[r2SCAN+rVV10 on rev-vdW-DF2 geometries] clean rutile TiO2(110), ordered monolayer of the thiol C11H24OS (R-SH → RS* + H*, R = 11-hydroxyundecyl, H* on a surface anion), molecular coverage 5.23 nm⁻², 2 per periodic cell (remark: this kind of calculation missed its lab check; sensitive to the slab's thickness; such changes were mostly too negative; not every molecule is bonded to the surface; protons moved, so the layer isn't quite the equation's product): work function change upon coating (vacuum level shift, no band bending) = 0.93 eV